1. orthorhombic Cu6PdO8 [Immm]: r²SCAN average volume per atom 11 Å³ per atom